First-principles data

compound & space group & case & theory & remark & substitution energy [eV] \\
\hline
strontium stannate (SrSnO3) & Cmcm & Bi_Sn, site fraction 1/6 & PBEsol+D3(BJ) & doubtful: it includes the strain energy of another functional's geometry & 2.80 \\
CaMg4Rh & Pmma & Cd substituting for Mg (6-fold site), 1 in 16 & DFT-LDA & - & -0.14 \\
lanthanum gold arsenide LaAu3As2 & P-1 & Zr_La, site fraction 1/4 & BEEF-vdW & doubtful: it includes the strain energy of another functional's geometry & 2.41 \\
Cr5Al8 & R3m & Si substituting for Al (next to 9 Al and 3 Cr), 1 in 16 & DFT-LDA & doubtful: it includes the strain energy of another functional's geometry & -1.16 \\
TaIrSi & Pnma & Hf substituting for Ta, 1 in 8 & PET-MAD-S 1.6 (machine-learned potential) & - & -0.93 \\
W-Ni-Ga compound WNi6Ga & P4/mmm & In_Ga, site fraction 1/4 & MS1 & doubtful: it includes the strain energy of another functional's geometry & 1.11 \\
bixbyite In2O3 & Ia-3 & Mn substituting for In (site 1 of 2), 1 in 16 & vdW-DF-cx & doubtful: it includes the strain energy of another functional's geometry & 0.33 \\
Zn3SeTe2 & Pmm2 & As_Te (site 2 of 3), site fraction 1/8 & HSE & doubtful: it includes the strain energy of another functional's geometry & 1.68 \\
lanthanum cobalt telluride La5Co2Te & Fmmm & Al_Co, site fraction 1/8 & MACE-MPA-0 (machine-learned potential) & - & -0.39 \\
ordered Sn0.25Ge0.75Se0.25Te0.75 & Pm & In_Sn, site fraction 1/4 & GGA-PBEsol & - & 0.11 \\
W2S2SeTe & P3m1 & I substituting for Te (site 2 of 2), 1 in 6 & r²SCAN & doubtful: it includes the strain energy of another functional's geometry & 0.99 \\
Mg-Zr compound Mg3Zr4 & P6_3/m & Sn_Mg, site fraction 1/12 & optB88-vdW & doubtful: it includes the strain energy of another functional's geometry & -1.02 \\
YSc2 & P-3m1 & Hf substituting for Y, 1 in 9 & BEEF-vdW & doubtful: it includes the strain energy of another functional's geometry & 0.16 \\
calcium lanthanum palladium phosphide CaLaPd5P2 & P4/mmm & Zr_La, site fraction 1/4 & GGA-PBEsol & - & 1.62 \\
Ba-Ga-Al compound Ba3Ga2Al3 & P6_3/mmc & La_Ba (14-fold site), site fraction 1/12 & r2SCAN+SOC & doubtful: it includes the strain energy of another functional's geometry & -0.58 \\
Cd3Hg5Se8 & Pm & Bi substituting for Cd (site 1 of 3), 1 in 6 & DFT-LDA & doubtful: it includes the strain energy of another functional's geometry & 1.69 \\
Mg14InBi & P-6m2 & Ag substituting for Mg (next to 1 Bi, 1 In and 10 Mg), 1 in 42 & optB88-vdW & doubtful: it includes the strain energy of another functional's geometry & -0.38 \\
Ag2HgI4 & I-42m & Zn substituting for Hg, 1 in 8 & SevenNet-0 (machine-learned potential) & - & -0.91 \\
chalcopyrite cadmium germanium arsenide & - & Mo_Cd, site fraction 1/8 & r²SCAN & - & 2.08 \\
barium scandium iridium oxide Ba3ScIr2O9 & P-3m1 & Y_Ba (site 1 of 2), site fraction 1/6 & vdW-DF-C09 & doubtful: it includes the strain energy of another functional's geometry & -1.04 \\
HfAsP & P4/nmm & Sc substituting for Hf, 1 in 8 & SCAN+rVV10 & doubtful: it includes the strain energy of another functional's geometry & -0.10 \\
bridgmanite (MgSiO3) & Pnma & S substituting for O (4-fold site), 1 in 24 & GGA-PBEsol & - & 6.15 \\
BaPt2P & I41/amd & S substituting for P, 1 in 8 & PET-OMat-S (machine-learned potential) & - & -0.04 \\
indium telluride In7Te10 & R32 & Ti_In (site 1 of 3), site fraction 1/14 & HSE & doubtful: it includes the strain energy of another functional's geometry & 0.48 \\